[r2SCAN with HSE06's shift] non-crystalline HfO2-Ta2O5-Sc2O3-TiO2 (molar ratio 75.6:12.2:4.1:8.1) (remark: a learned potential made the glass): calculated Tauc band gap = 4.54 eV, index of refraction at 633 nm = 2.147
[r2SCAN with HSE06's shift] non-crystalline SiO2-Na2O-MgO (molar ratio 76.5:17.6:5.9) (remark: a learned potential made the glass): calculated Tauc band gap = 5.94 eV, index of refraction at 633 nm = 1.495
[r2SCAN with HSE06's shift] non-crystalline HfO2-Y2O3 (molar ratio 88.3:11.7) (remark: a learned potential made the glass): calculated Tauc band gap = 5.47 eV, index of refraction at 633 nm = 2.068
[r2SCAN with HSE06's shift] non-crystalline Te44As29Ge27 (remark: a learned potential made the glass; this method failed a lab check: Tauc gap, between like materials): calculated Tauc band gap = 0.602 eV
[r2SCAN with HSE06's shift] non-crystalline Te57Si38Se5 (remark: a learned potential made the glass; this method failed a lab check: Tauc gap, between like materials): calculated Tauc band gap = 1.17 eV
[r2SCAN with HSE06's shift] amorphous Si93Mg7 oxynitride with 40% N (remark: a learned potential made the glass): calculated Tauc band gap = 5.12 eV, index of refraction at 633 nm = 1.702
[r2SCAN with HSE06's shift] non-crystalline In2O3-Ga2O3-SnO2-WO3 (molar ratio 44.4:16.9:22.6:16.1) (remark: a learned potential made the glass): calculated Tauc band gap = 2.98 eV, index of refraction at 633 nm = 2.072
[r2SCAN with HSE06's shift] non-crystalline Ta2O5-Bi2O3 (molar ratio 53:47) (remark: a learned potential made the glass): calculated Tauc band gap = 3.90 eV, index of refraction at 633 nm = 2.259
[r2SCAN with HSE06's shift] non-crystalline Se59Si41 (remark: a learned potential made the glass; this method failed a lab check: Tauc gap, between like materials): calculated Tauc band gap = 2.42 eV
[r2SCAN with HSE06's shift] amorphous Hf50Al25La20Ta5 oxide (remark: a learned potential made the glass): calculated Tauc band gap = 5.40 eV, index of refraction at 633 nm = 2.009
[r2SCAN with HSE06's shift] non-crystalline ZrO2-Al2O3-TiO2 (molar ratio 74.2:12.4:13.5) (remark: a learned potential made the glass): calculated Tauc band gap = 4.46 eV, index of refraction at 633 nm = 2.120
[r2SCAN with HSE06's shift] amorphous Si50Bi16Te34 oxide (remark: a learned potential made the glass): calculated Tauc band gap = 4.01 eV, index of refraction at 633 nm = 1.887